DFT results

indium gallium zinc oxide in P2/m, gallium vacancy complexed with the hydrogen interstitial (V(Ga)–H(i)), Ga and Zn ordered in rows, charge -2, atom: O with 1 H at 0.99 Å, 2 Zn at 2.01 Å and 1 Ga at 2.14 Å, 1.0 Å from the defect by PBEsol ΔSCF on r2SCAN geometries (remark: such values missed their lab check) → ΔEB(O 1s) relative to the same site in the perfect lattice 0.55 eV, O 1s XPS chemical shift vs. the mean of all oxygen sites in the defect-free crystal 0.65 eV
(101)-oriented α-cristobalite SiO2 with a single-silanol surface concentration of 4.9 × 10¹⁴ cm⁻², O atom (in C6H17HfN2O2; bonded to O and Hf) of the adsorbed product of the step O-Hf(NEtMe)3* + H2O2 → O-Hf(NEtMe)2(OOH)* + HNEtMe (earlier: Hf(NEtMe)4 binds at O-H and loses NEtMe as HNEtMe), coverage 0.61 per nm² by HSE06 ΔSCF on r2SCAN+rVV10 geometries (remark: not checked against measurements; the product may have lower forms; less sure, as electrons probably drifted into a level that the hole pulls down) → O 1s binding energy shift relative to the O atom bonded to H and O in gas-phase H2O2 -3.07 eV